* bixbyite diindium trioxide, Fe$_\text{In}$, charge +2, spin 3/2, on the In site with 6 O at a mean 2.18 Å, about S6 symmetry, nucleus: In with 6 O at 2.13 to 2.23 Å, 6.35 Å from the atom with the most spin, mean of 6 alike: DD-PBE0 on HSE06 geometries (remark: the isotropic part lacks core polarization) indium-115 isotropic HFC constant 0.92 MHz, anisotropic ¹¹⁵In hyperfine interaction constant b (A∥ = a + 2b) 0.07 MHz
* indium gallium zinc oxide (P2/m, #10), Ga$_\text{Zn}$-v$_\text{Zn}$, Ga and Zn ordered in rows, charge 0, spin 1/2, about Cs symmetry, nucleus: In with 6 O at 2.13 to 2.24 Å, 2.22 Å from the atom with the most spin, mean of 2 alike: r²SCAN on HSE06 geometries (remark: this charge is never the stable one; the isotropic part lacks core polarization) indium-115 isotropic HFC constant -174 MHz, anisotropic ¹¹⁵In hyperfine interaction constant b (A∥ = a + 2b) 1.22 MHz